Crystal	Space group	Theory	Remark	Result
ScNbS₄	C2/m	r2SCAN + SOC	The undoped crystal's own electrons and holes change the coefficient by 10 μV/K or more up to 10²⁰ per cm³ at 300 K, up to 10²⁰ at 600 K and up to 10²⁰ at 900 K, and the second set's often at heavier doping and lower temperature too. Those values, of which some even have their sign reversed, hang on the gap, and on giving electrons and holes the same relaxation time. r2SCAN usually makes a gap too narrow. HSE06 gives these bands a gap of 0.32 eV	Seebeck coefficient along the maximum-conductivity direction at zero doping and T = 300 K -182 μV/K; Seebeck coefficient along the maximum-conductivity direction at zero doping and T = 600 K -166 μV/K; Seebeck coefficient along the maximum-conductivity direction at zero doping and T = 900 K -142 μV/K; intrinsic Seebeck coefficient along the second most conductive axis at room temperature 180 μV/K; intrinsic Seebeck coefficient along the second most conductive axis at 600 K 160 μV/K; intrinsic Seebeck coefficient along the second most conductive axis at 900 K 158 μV/K
Ag2GeS3	Cc	r2SCAN + SOC	The undoped crystal's own electrons and holes change the coefficient by 10 μV/K or more up to 10¹⁹ per cm³ at 900 K, and the second set's often at heavier doping and lower temperature too. Those values, of which some even have their sign reversed, hang on the gap, and on giving electrons and holes the same relaxation time. r2SCAN usually makes a gap too narrow. HSE06 gives these bands a gap of 1.54 eV	Seebeck coefficient along the maximum-conductivity direction at zero doping and T = 600 K -528 μV/K; Seebeck coefficient along the maximum-conductivity direction at zero doping and T = 900 K -369 μV/K; intrinsic Seebeck coefficient along the second most conductive axis at 600 K -604 μV/K; intrinsic Seebeck coefficient along the second most conductive axis at 900 K -408 μV/K; intrinsic S at T = 600 K along the principal axis with the smallest σ -646 μV/K; intrinsic S at T = 900 K along the principal axis with the smallest σ -428 μV/K
MgCdTe2	R3m	r2SCAN + SOC	-	intrinsic Seebeck coefficient at 900 K -603 μV/K
K₃BAs₂	C2/c	r2SCAN + SOC	-	Seebeck coefficient along the maximum-conductivity direction at zero doping and T = 900 K -725 μV/K; intrinsic Seebeck coefficient along the second most conductive axis at 900 K -460 μV/K; intrinsic S at T = 900 K along the principal axis with the smallest σ 152 μV/K